Computed values

amorphous InGaZnO_x (In/Ga/Zn molar ratio 2/1/3), O vacancy with one H 2.9 Å away (charge 0; as H on metal; the missing O was bonded to 3 In; the metals nearest to the vacant site are In at 2.1 Å, In at 2.5 Å, In at 2.6 Å, Ga at 2.7 Å and Ga at 3.1 Å) by HSE06 (remark: not checked against measurements; a learned potential made the glass; the structure isn't a minimum in HSE06; it may ionize in a larger cell) => ΔE vs. the mean of the q+1 and q−1 charge states (state q never stable if ΔE > 0) 0.47 eV